First-principles data

We ran TASK on r2SCAN geometries on MgZnO$_2$ (Pmc21) with 12.5% of the Zn sites occupied by In (2.6×10²¹ cm⁻³) (ordered alloy, periodic array of neutral dopants, at the undoped r2SCAN lattice, no spin-orbit coupling) (remark: the same calculation in HSE06 missed its lab check) and found that its rise of the absorption edge (undoped host with as many electrons in rigid bands) is 1.508 eV, its optical effective mass (undoped host with as many electrons in rigid bands) is 0.599 m_e and its unscreened plasma energy (undoped host with as many electrons in rigid bands) is 2.47 eV.

When hexagonal Zr (space group P6$_3$/mmc) (in shear on (0001) along [2-1-10], other stresses relaxed) is calculated with r2SCAN, the true shear stress (at 17.5% shear strain) is 3.69 GPa, the true shear stress (at 19.2% shear strain) is 3.59 GPa and the true shear stress (at 21% shear strain) is 3.37 GPa.

We ran r2SCAN+rVV10 on one H2 molecule in a-Y$_2$Si$_2$O$_7$ (at one cell's bottleneck, in a ring of 3 Y and 3 O atoms, centred 1.86 Å from the nearest atom of the undisturbed glass, closest contact H to O 1.86 Å) (remark: not checked against measurements; a learned potential made the glass; bonds of the glass change; a lower path may be missing) and found that its barrier to permeation (highest point of the easiest path through the glass, relative to the free gas) is 1.43 eV, its barrier to diffusion (highest point of the easiest path through the glass, relative to the lowest site) is 1.52 eV and its zero-point correction to the barrier to permeation is 0.21 eV.

We ran RPBE on r2SCAN geometries on N-site In in hexagonal VN (space group P$\bar{6}$m2) (rich limits set by the pure elements or spontaneous vacancies, ignoring other compounds) (remark: not checked against measurements; a structure wasn't relaxed in its final electronic state) and found that its solution energy (V-rich, In from bulk In) is 10.50 eV and its solution energy (N-rich, In from bulk In) is 12.45 eV.

We ran optB88-vdW on rev-vdW-DF2 geometries on an ordered monolayer of the carboxylic acid C13H26O2 (R-COOH → RCOO* + ½ H2, R = dodecyl) on (111) face of bare nickel (4.81 molecules per nm², 1 per cell) (remark: not checked against measurements; noisy by about 0.05 eV) and found that its work function of the uncoated surface is 5.39 eV.

When a Zn atom (bonded to 4 O; 3.58 Å from the defect) at an O vacancy (charge 0; the missing O was bonded to 2 In and 1 Zn; nearest metals Zn at 1.6 Å, In at 1.7 Å, In at 1.8 Å, In at 3.3 Å and Zn at 3.6 Å) in amorphous In-Zn oxide (In:Zn = 1:2) is calculated with r2SCAN (remark: not checked against measurements; a learned potential made the glass; with the core hole its sign may differ), the initial-state Zn 1s binding-energy shift (relative to its element's mean in the defect-free film) is -0.15 eV and the initial-state Zn 1s binding-energy shift (relative to the same atom without the defect) is 0.06 eV.

We ran PBEsol on r2SCAN+rVV10 geometries on a free-standing (111) film of 6 cation layers cut from polar orthorhombic (Pca21) ZrO2 (polar axis c, with 1 × (OH⁻ added on the positive face and H⁺ added on the negative face), doped with 1 Ge for Zr per 46 Å² cell, dopants in the outermost cation layer at the polarization's positive face) (remark: not checked against measurements) and found that its solution energy (taking up rutile GeO2 and giving off monoclinic ZrO2) is 0.373 eV per Ge.

When an O atom (bonded to 3 Hf at 2.01 to 2.12 Å; 2.9 Å from the defect's centre; 3.4 Å into the monoclinic HfO2(001) from the electrode's outer plane) at N on O's site (1.7 Å into the monoclinic HfO2(001) from the electrode's outer plane) in a stack of Ti$_3$AlC(001)/m-HfO$_2$(001)/Ti$_3$AlC(001) MIM structure is calculated with PBEsol ΔSCF on r2SCAN geometries (remark: atoms' shifts narrowly missed their lab check; one small model of the interface; atoms move off their sites; the stack's own moments are left out), the core-level O 1s binding-energy shift (relative to the same atom without the defect) is -0.13 eV, the initial-state part of the O 1s shift (relative to the same atom without the defect) is -0.16 eV and the final-state (screening) part of the O 1s shift (relative to the same atom without the defect) is 0.03 eV.

We ran LAK on r2SCAN geometries on an O atom (bonded to 3 Ga at 1.82 to 2.06 Å) in a-InGaO (In:Ga = 1:2) (defect-free, quenched sample 6) (remark: such values missed their lab check; a learned potential made the glass; the sign means little, as η is near 1) and found that its quadrupole coupling C_Q of ¹⁷O is -4.61 MHz.

When the arsenic recoil atom in cubic AlAs (space group F$\bar{4}$3m) (bonded to 4 Al, 144-atom cell at 0 K, kicked along [0.17 -1 0.01], 48° from pointing at a bonded neighbour, on a line that passes 1.6 Å from the Al atom 4.4 Å ahead, one trajectory after a recoil of 17.2 eV) is calculated with PBEsol on r2SCAN geometries (remark: not checked against measurements), the energy stored in the relaxed damage is 6.72 eV.

When the band of the rock of CH2 bonded to C and N (mixed with the rock of CH2 bonded to two C; the highest in wavenumber of 4 such; one mode per cell) at the reacting site after the step O-H* + SiMe3(NC4H8) → O-SiMe2(NC4H8)* + CH4 on α-cristobalite SiO$_2$(101) surface with 4.9 single silanol groups per nm² (1.6 nm² cell) is calculated with PBEsol (remark: not checked against measurements; the product may have lower forms; rough, from few k-points), the infrared intensity (per cell, summed over both in-plane directions) is 1.8 km/mol.

We ran r2SCAN on Hf-site Si next to an O vacancy in ZrHfO$_4$ (space group Pc) (on the O site with 2 Hf + 1 Zr neighbours at a mean 2.11 Å, net spin 0 μB at charge 0 and 1 μB at charge -1, in a metastable form at charge 0) (remark: this method missed its lab check) and found that its transition level above valence band (0/-1) is 3.76 eV and its transition level below conduction band (0/-1) is 0.71 eV.

We ran HISS on As on a lattice site next to Te on a lattice site in Si (net spin 1 μB at charge +2 and 0 μB at charge +1) (remark: it has rearranged away from the named sites; the pair isn't bound at some charges; such values missed their lab check) and found that its relaxation energy (charge +2, from the geometry of charge +1) is 0.45 eV and its relaxation energy (charge +1, from the geometry of charge +2) is 0.29 eV.

We ran r2SCAN on Na on Rh's site in RhAl (space group Pm-3m) (remark: not checked against measurements) and found that its solution energy (against bulk Na and bulk Rh) is 3.85 eV.

When interstitial Fe in Ta5N6 (space group P63/mcm) is calculated with PBEsol on r2SCAN geometries (remark: not checked against measurements), the solution energy (against bulk Fe) is 2.56 eV.

We ran r2SCAN on interstitial S diffusion in orthorhombic Ni$_2$Si (space group Pnma) (at the highest saddle for diffusion in three dimensions, S next to 5 Ni and 2 Si, host Ni displaced off the lattice sites) and found that its vibrational energy ħω of S in the fixed host (lower of two modes across the path) is 52 meV and its vibrational energy ħω of S in the fixed host (higher of two modes across the path) is 59 meV.